First-principles data

When the gas-phase dissociative electron attachment e⁻ + CFBrI → CFBr⁻ + I is calculated with PBE0-D3(BJ)//ωB97X-D3(BJ) (remark: not checked against measurements), the Eth (thermochemical, 0 K) is 0.16 eV.

When the reaction Zn* + 2 Cl* + 2 CH3OH(g) → Zn vacancy + Zn(OCH3)2(g) + 2 HCl(g) at a top Zn atom (originally bonded to 4 Cl) on (100) facet of δ-ZnCl2 (1.82 nm² cell) is calculated with RPBE//r²SCAN+rVV10 (remark: r2SCAN+rVV10 missed its lab check on which materials etch), the overall reaction energy per removed atom is 3.22 eV.

We ran DD-PBE0 on the self-trapped-hole peroxide state (q = +2) in a-In-Ga-Zn-O with In:Ga:Zn = 2:3:1 (on atoms within a few Å of an O site at the top of the valence band, originally bonded to Ga at 1.86 Å, Zn at 1.88 Å, In at 2.06 Å, Fermi level at the conduction band minimum, against the perfect film) (remark: a learned potential made the glass; not checked against measurements, and a related check on crystals missed; one site in one model; includes a lasting rearrangement of the glass) and found that its energy of formation for charge state +2 is 4.71 eV.

When the gas-phase reaction AsH2(iBu) → AsH3 + Me2C=CH2 is calculated with CCSD(T)//PBE0-D3(BJ) (remark: not checked against measurements), the enthalpy of activation, ΔH‡, at T = 298 K for one step is 253.5 kJ mol⁻¹.

We ran ωB97M-V/SMD//B3LYP-D4 on the attack of H3PO4(aq) that breaks the Si–N bond of Si(NH2)(OH)2-N(SiH3)2 (a cluster representing silicon nitride) (3 further explicit waters, etchant at 1 mol/L, associative path) (remark: this method missed its lab check) and found that its ΔGPC relative to isolated reactants (T = 25 °C) is -16.9 kJ mol⁻¹.

When the aqueous conversion of [Co(SO4)(H2O)5]⁺ (octahedral, singlet, ligand bound by 1 sulfuryl O) to [Co(HSO4)(OH)(H2O)4]⁺ (octahedral, quintet, ligand bound by 1 sulfuryl O, protonated at sulfuryl O) (balanced by liquid water; ligand, in any protonation state: sulfate) is calculated with ωB97M-V/SMD//B3LYP-D4 with no outer waters (remark: not checked against measurements), the standard Gibbs free energy change at 25 °C is 41.1 kJ mol⁻¹.

We ran ωB97M-V//ωB97X-D3(BJ) on the gas-phase dissociation RhI⁺ → Rh + I⁺ (remark: not checked against measurements; includes a large, rough spin-orbit shift; a ground state's spin is unsure; an atom's spin-orbit lowering may be too small) and found that its dissociation energy at 0 K is 4.78 eV.

When decomposition of surface-bound Ru(CH2C(CH)CH2) to adsorbed Ru and adsorbed CH2C(CH)CH2 on ruthenium (10-11) is calculated with rev-vdW-DF2 (remark: the saddle is mainly another motion than the bond's breaking), the TS Ru···C distance (bond cleavage) is 2.40 Å, the TS imaginary mode frequency with a frozen slab (absolute value) is 106 cm⁻¹, the net adsorbate charge at the transition state from Bader analysis is -0.64 e and the zero-point energy correction to the forward activation energy is -0.04 eV.

When a shorted capacitor of wurtzite AlN (0001) between IrO2-ended SrIrO3(001) electrodes (8 cation planes thick, cubic perovskite SrIrO3 strained to fit the film, single domain) is calculated with RPBE on r²SCAN+rVV10 geometries (remark: the same calculation in r2SCAN+rVV10 missed its lab check; an electrode reconstructed; an interface reacted; includes any change in the interface's bonding), the electron barrier change ΔΦn upon polarization switching (away from the electrode minus toward it) is 0.46 eV.

We ran HSE06 on r²SCAN geometries on zinc-blende SiC (3C, F-43m) with 3.12% Te substitution on the Si sublattice (1.5×10²¹ dopants/cm³) (periodic array of neutral dopants, at the undoped r2SCAN lattice, site symmetry -43m, no spin-orbit coupling) (remark: not checked against measurements; another form is close in energy, and other methods may prefer it) and found that its EF − EC is 0.951 eV.

When dissociation of adsorbed SiFCH3 into adsorbed SiCH3 and an adsorbed F atom on Si-terminated IrSi(011) (axes b < a < c) is calculated with harmonic transition-state theory on rev-vdW-DF2 (remark: this method missed its lab check on barriers), the log10 of the rate constant of the forward reaction in s⁻¹ at 200 °C is 7.6, the log10 of the rate constant of the forward reaction in s⁻¹ at 300 °C is 8.5, the log10 of the rate constant of the forward reaction in s⁻¹ at 400 °C is 9.1 and the log10 of the backward rate constant in site⁻¹ s⁻¹ at 300 °C and unit coverages is 8.3.

We ran r²SCAN on the O_i–Mg_Zn complex in IGZO (InGaZnO4) (No. 10) (Ga and Zn ordered in rows, charge -2) (remark: such values missed their lab check) and found that its initial-state O 1s BE shift vs. pristine bulk (one atom, 1.1 Å from defect center) is -2.25 eV, its initial-state O 1s ΔBE referenced to the defect-free host (1 atom, distance to defect center 2.0 Å, algebraic minimum over 2 nonequivalent sites at that distance) is -1.69 eV, its O 1s BE shift vs. defect-free bulk in the initial-state approximation (single atom 2.0 Å from the defect centre, higher-valued of 2 environments at this distance) is -1.27 eV, its initial-state O 1s BE shift vs. pristine bulk (one atom, 2.1 Å from defect center) is -1.16 eV, its initial-state O 1s BE shift vs. pristine bulk (one atom, 2.9 Å from defect center) is -1.09 eV and its initial-state O 1s BE shift vs. pristine bulk (one atom, 3.0 Å from defect center) is -1.11 eV.

When the gas-phase dissociative ionization e⁻ + Zn(allyl)2 → Zn(allyl) + allyl⁺ + 2 e⁻ is calculated with r²SCAN-D4//ωB97X-D3(BJ) (remark: not checked against measurements), the Eth (thermochemical, 0 K) is 10.36 eV.

We ran PBEsol ΔSCF on r²SCAN+rVV10 geometries on an S atom (in CH3O3S; bonded to 3 O and C) of the adsorbed product of the step OH* + MeSO3H → O3SMe* + H2O on OH-terminated MgO(111) with a bridging OH density of 13.1 nm⁻² (coverage 1.09 per nm²) (remark: not checked against measurements; the product may have lower forms) and found that its S 2p3/2 BE shift relative to S coordinated to 3 O and one C in methanesulfonic acid (MSA) vapor is -3.21 eV.

When a free-standing 2.29 nm thick (110) film of Rh (Fm-3m) (17 atomic layers) is calculated with PBEsol + non-self-consistent spin-orbit coupling on rescaled r²SCAN geometries (remark: functionals differ widely on its moments), the density of states at the Fermi level is 1.43 states/(eV atom).

We ran r²SCAN-D4//ωB97X-D3(BJ) on the gas-phase dissociative electron attachment e⁻ + Rh(allyl)(CO)3 → Rh(allyl)(CO)2⁻ + CO (remark: not checked against measurements) and found that its Eth (thermochemical, 0 K) is 0.02 eV.